Calculated properties

HISS predicts that near-interface Sn_Zn in an a-Al$_2$O$_3$/a-InGaZn$_4$O$_7$ stack (within a-InGaZn$_4$O$_7$, 2.7 Å beyond interface 2, first shell of 4 O) (remark: one site in one model; shallow levels aren't counted) has a stable charge state at the VBM of amorphous InGaZn$_4$O$_7$ of 2 e and a thermodynamically stable charge state for E$_F$ at the a-InGaZn$_4$O$_7$ CBM of 0.00 e. HSE06 predicts that interstitial-type F defect near the boundary of non-crystalline HfO$_2$ on non-crystalline InGaZn$_4$O$_7$ (1.9 Å deep in the amorphous HfO$_2$ measured from interface #1, number of Hf bonds 3 for charge +1 e and 4 for charge -1 e) (remark: one site in one model; shallow levels aren't counted; includes a wider rearrangement of the stack; the defect moves or rebonds away from this site) has a stable charge state at the VBM of amorphous InGaZn$_4$O$_7$ of 1 e and a thermodynamically stable charge state for E$_F$ at the a-InGaZn$_4$O$_7$ CBM of -1 e.